DFT results

| formula | symmetry | case | method | remark | result |
|---|---|---|---|---|---|
| BiBrCdS$_2$ | C2/m | conduction electrons | HSE06+SOC | - | Seebeck coefficient at 900 K and a carrier concentration of 1e+18 cm⁻³ -653 uV/K; Seebeck coefficient at 900 K and a carrier concentration of 1e+19 cm⁻³ -455 uV/K; Seebeck coefficient at 900 K and a carrier concentration of 1e+20 cm⁻³ -259 uV/K; Seebeck coefficient at 900 K and a carrier concentration of 1e+21 cm⁻³ -67 uV/K |
| SrBi2ZrO6 | R3 | holes | HSE06+SOC | The holes are so heavy that they may hop rather than move in bands, which the calculation assumes | Seebeck coefficient at 900 K and a carrier concentration of 1e+18 cm⁻³ 803 uV/K; Seebeck coefficient at 900 K and a carrier concentration of 1e+19 cm⁻³ 604 uV/K; Seebeck coefficient at 900 K and a carrier concentration of 1e+20 cm⁻³ 406 uV/K; Seebeck coefficient at 900 K and a carrier concentration of 1e+21 cm⁻³ 203 uV/K |
| F$_7$InSr$_2$ | P2$_1$/c | conduction electrons | HSE06+SOC | - | Seebeck coefficient at 900 K and a carrier concentration of 1e+18 cm⁻³ -567 uV/K; Seebeck coefficient at 900 K and a carrier concentration of 1e+19 cm⁻³ -370 uV/K; Seebeck coefficient at 900 K and a carrier concentration of 1e+20 cm⁻³ -184 uV/K |
| Cs3BP2 | C2/c | holes | r2SCAN+SOC | - | Seebeck coefficient at 900 K and a carrier concentration of 1e+18 cm⁻³ 819 uV/K; Seebeck coefficient at 900 K and a carrier concentration of 1e+19 cm⁻³ 620 uV/K; Seebeck coefficient at 900 K and a carrier concentration of 1e+20 cm⁻³ 422 uV/K; Seebeck coefficient at 900 K and a carrier concentration of 1e+21 cm⁻³ 223 uV/K |